Computed values

Calculations on orthorhombic Ca$_{3}$O$_{7}$Sn$_{2}$ [Cmc2$_{1}$] (temperature: 300) with DFT-HSE06 yield a HSE06 BTE lattice thermal conductivity κ$_{L}$ in the best-conducting direction at 300 K of 5.22 W/m·K, a mean phonon thermal conductivity κ$_{ph}$ at 300 K for isotopically pure material (Boltzmann transport, HSE06) of 4.81 W/m·K, a HSE06-BTE ratio of four-phonon to total scattering for heat-conducting modes at T = 300 K of 8.7 %, a Λ$_{50}$ at 300 K (phonon BTE, HSE06) of 42.7 nm, a κ$_{lat}$ (a axis, 300 K, HSE06 BTE) of 4.16 W/m·K and a BTE-calculated LTC along the b axis at 300 K using HSE06 of 4.97 W/m·K.
Calculations on ilmenite-type MnO$_{3}$Sn (temperature: 300) with DFT-HSE06 (remark: without scattering by spins) yield a HSE06 BTE lattice thermal conductivity κ$_{L}$ in the best-conducting direction at 300 K of 8.76 W/m·K, a mean phonon thermal conductivity κ$_{ph}$ at 300 K for isotopically pure material (Boltzmann transport, HSE06) of 8.11 W/m·K, a κ$_{lat}$ (a axis, 300 K, HSE06 BTE) of 8.76 W/m·K, a BTE-calculated LTC along the b axis at 300 K using HSE06 of 8.76 W/m·K and a κ$_{L}$,c (300 K, BTE, HSE06) of 6.61 W/m·K.
Calculations on monoclinic CuGeP$_{3}$Si [Cm] with DFT-HSE06 yield a HSE06 BTE lattice thermal conductivity κ$_{L}$ in the best-conducting direction at 300 K of 33.13 W/m·K.
Calculations on orthorhombic GeTe$_{4}$Zr [Cmc2$_{1}$] (temperature: 300) with HSE06+D3 yield a HSE06 BTE lattice thermal conductivity κ$_{L}$ in the best-conducting direction at 300 K of 7.02 W/m·K, a mean phonon thermal conductivity κ$_{ph}$ at 300 K for isotopically pure material (Boltzmann transport, HSE06) of 4.07 W/m·K, a HSE06-BTE ratio of four-phonon to total scattering for heat-conducting modes at T = 300 K of 3.8 %, a Λ$_{50}$ at 300 K (phonon BTE, HSE06) of 48.2 nm, a κ$_{lat}$ (a axis, 300 K, HSE06 BTE) of 7.02 W/m·K and a BTE-calculated LTC along the b axis at 300 K using HSE06 of 1.77 W/m·K.
With DFT-HSE06, we obtain for orthorhombic AlO$_{6}$Sc$_{3}$ [Cmc2$_{1}$] (temperature: 300) a HSE06 BTE lattice thermal conductivity κ$_{L}$ in the best-conducting direction at 300 K of 4.82 W/m·K, a mean phonon thermal conductivity κ$_{ph}$ at 300 K for isotopically pure material (Boltzmann transport, HSE06) of 3.64 W/m·K, a HSE06-BTE ratio of four-phonon to total scattering for heat-conducting modes at T = 300 K of 8.8 %, a Λ$_{50}$ at 300 K (phonon BTE, HSE06) of 11.3 nm, a κ$_{lat}$ (a axis, 300 K, HSE06 BTE) of 3.77 W/m·K and a BTE-calculated LTC along the b axis at 300 K using HSE06 of 2.34 W/m·K.
With DFT-HSE06, we obtain for tetragonal O$_{4}$PtSe [P4$_{2}$/m] a HSE06 BTE lattice thermal conductivity κ$_{L}$ in the best-conducting direction at 300 K of 16.71 W/m·K.
Calculations on Li8TaNb7O24 [R3] with DFT-HSE06 yield a HSE06 BTE lattice thermal conductivity κ$_{L}$ in the best-conducting direction at 300 K of 3.83 W/m·K.
With DFT-HSE06, we obtain for β-MgMoO$_{4}$ a HSE06 BTE lattice thermal conductivity κ$_{L}$ in the best-conducting direction at 300 K of 2.63 W/m·K.
Calculations on Cu2BeGeS4 [I-42m] with DFT-HSE06 yield a HSE06 BTE lattice thermal conductivity κ$_{L}$ in the best-conducting direction at 300 K of 8.83 W/m·K.
With DFT-HSE06, we obtain for orthorhombic O$_{7}$Sb$_{2}$Sr$_{2}$ [Imma] a HSE06 BTE lattice thermal conductivity κ$_{L}$ in the best-conducting direction at 300 K of 4.10 W/m·K.
Calculations on tetragonal ordered CdTe$_{0.8}$S$_{0.2}$ [I$\bar{4}$] (temperature: 300) with DFT-HSE06 yield a HSE06 BTE lattice thermal conductivity κ$_{L}$ in the best-conducting direction at 300 K of 5.05 W/m·K, a mean phonon thermal conductivity κ$_{ph}$ at 300 K for isotopically pure material (Boltzmann transport, HSE06) of 4.89 W/m·K, a HSE06-BTE ratio of four-phonon to total scattering for heat-conducting modes at T = 300 K of 18.6 %, a Λ$_{50}$ at 300 K (phonon BTE, HSE06) of 234.4 nm, a κ$_{lat}$ (a axis, 300 K, HSE06 BTE) of 5.05 W/m·K and a BTE-calculated LTC along the b axis at 300 K using HSE06 of 5.05 W/m·K.
With DFT-HSE06, we obtain for CdZn4Te5 [I-4] (temperature: 300) a HSE06 BTE lattice thermal conductivity κ$_{L}$ in the best-conducting direction at 300 K of 8.68 W/m·K, a mean phonon thermal conductivity κ$_{ph}$ at 300 K for isotopically pure material (Boltzmann transport, HSE06) of 8.78 W/m·K, a HSE06-BTE ratio of four-phonon to total scattering for heat-conducting modes at T = 300 K of 15.4 %, a Λ$_{50}$ at 300 K (phonon BTE, HSE06) of 198.5 nm, a κ$_{lat}$ (a axis, 300 K, HSE06 BTE) of 8.68 W/m·K and a BTE-calculated LTC along the b axis at 300 K using HSE06 of 8.68 W/m·K.